Simulation summary

C3Mo2NbW3 [P3m1], Ti dopant on a Nb site, 1/4 substitution by LDA → density of states N(E) averaged over approximately EF ± 0.4 eV 0.435 states/eV per atom
AsSb3Te3 [C2/m], neutral Te vacancy (site 1 of 3), 42 atoms per supercell by rVV10 → density of states N(E) averaged over approximately EF ± 0.4 eV 0.241 states/eV per atom
AuHf2Ni2 [P4/mbm] by PBEsol → density of states N(E) averaged over approximately EF ± 0.4 eV 0.615 states/eV per atom
Nb3S4 [P6_3/m], Sn dopant on a Nb site, 1/12 substitution by r²SCAN+rVV10 → density of states N(E) averaged over approximately EF ± 0.4 eV 0.362 states/eV per atom
Ag7Al [Pmmm] by r2SCAN → density of states N(E) averaged over approximately EF ± 0.4 eV 0.258 states/eV per atom
Ag3Al4Ba2In [P-4m2] by HSE06 → density of states N(E) averaged over approximately EF ± 0.4 eV 0.473 states/eV per atom
NbS2Se2W [Cm], neutral S vacancy (site 4 of 4), 24 atoms per supercell by LDA → density of states N(E) averaged over approximately EF ± 0.4 eV 0.508 states/eV per atom
Zr10Si7 [P-31m], W substituting for Zr (site 1 of 3), 1 in 30 by rev-vdW-DF2 → density of states N(E) averaged over approximately EF ± 0.4 eV 0.552 states/eV per atom
D022 NbAl3 [I4/mmm], Ta substituting for Al (site 2 of 2), 1 in 27 by LDA → density of states N(E) averaged over approximately EF ± 0.4 eV 0.295 states/eV per atom
NbO4Ti [Cm], N dopant on an O site (site 7 of 9), dopant: N, 4.17% by r²SCAN+SOC (remark: doubtful: the result may have an error that comes from the set-up or the analysis) → density of states N(E) averaged over approximately EF ± 0.4 eV 0.349 states/eV per atom
C3Ge8Sn3 [Cm], neutral C vacancy (site 1 of 3), 42 atoms per supercell by HISS → density of states N(E) averaged over approximately EF ± 0.4 eV 0.127 states/eV per atom
Al6Co5Fe [Cmmm] by SG4 → density of states N(E) averaged over approximately EF ± 0.4 eV 0.441 states/eV per atom
Ag4Au5 [I4/mmm], Cu dopant on an Au site (next to 4 Ag and 8 Au), 1/15 substitution by LDA → density of states N(E) averaged over approximately EF ± 0.4 eV 0.282 states/eV per atom
layered perovskite SRO214, Cl dopant on an O site (next to 2 Ru), dopant: Cl, 25% by OFR2 → density of states N(E) averaged over approximately EF ± 0.4 eV 0.535 states/eV per atom
CaYAgIn [F-43m], neutral Ag-on-Ca antisite, 32-atom cell by r²SCAN+D3(BJ)-ATM → density of states N(E) averaged over approximately EF ± 0.4 eV 0.490 states/eV per atom
AlB2-type zirconium boride [P6/mmm], Ga dopant on a Zr site, 1/8 substitution by HSE06 → density of states N(E) averaged over approximately EF ± 0.4 eV 0.082 states/eV per atom
Pd6TaTe [P4/mmm], neutral Pd vacancy (next to 8 Pd and 4 Te), 32 atoms per supercell by HISS → density of states N(E) averaged over approximately EF ± 0.4 eV 0.315 states/eV per atom
Mg3Rh2Sc3 [P-62m] by BEEF-vdW → density of states N(E) averaged over approximately EF ± 0.4 eV 0.775 states/eV per atom
Ga2IrTi5 [I4/mmm], Al dopant on a Ga site, dopant: Al, 12.5% by HSE06 (remark: doubtful: the cells may differ in a second way, such as a distortion that only some of them made, so their differences needn't come from the stated change) → density of states N(E) averaged over approximately EF ± 0.4 eV 0.480 states/eV per atom
C5NbSi3W [P3m1], N dopant on a C site (site 4 of 5), 1/20 substitution by PBEsol → density of states N(E) averaged over approximately EF ± 0.4 eV 0.320 states/eV per atom
titanium monosilicide (TiSi) [Cmmm] by r2SCAN → density of states N(E) averaged over approximately EF ± 0.4 eV 0.549 states/eV per atom
As2B3InP2 [Amm2], neutral As vacancy, 72 atoms per supercell by r²SCAN+D3(BJ)-ATM+SOC → density of states N(E) averaged over approximately EF ± 0.4 eV 0.121 states/eV per atom
HfNSnZr [P-6m2], neutral antisite Sn on the Zr sublattice, 32 atoms per supercell by r²SCAN+rVV10+SOC → density of states N(E) averaged over approximately EF ± 0.4 eV 0.414 states/eV per atom
CrRh3 [Pm-3m] by r2SCAN → density of states N(E) averaged over approximately EF ± 0.4 eV 0.959 states/eV per atom, near-EF spin polarization 22.88 %, max. atomic spin moment ms 2.932 Bohr magnetons